DFT results

Ca₂Pt₃InAl₄ in P4̄m2, Zn substituting for In, 1 out of 4
functional: r2SCAN+SOC
DOS within ~0.4 eV of EF: 0.446 states/eV per atom

Sr2Pd in Pnma, (001) surface, 14.5 Å film
functional: DFT-LDA
DOS within ~0.4 eV of EF: 0.509 states/eV per atom